First-principles data

When CH$_4$ adsorbed on the α-cristobalite SiO$_2$ (101) surface (4.9 single silanols nm⁻²) (adsorbed as the whole molecule, 0.61 per square nanometre) is calculated with RPA+rSE@PBEsol//r2SCAN+rVV10 (remark: the same calculation in CCSD(T)-corrected RPA+rSE missed its lab check), the adsorption energy (negative if bound) is -0.14 eV.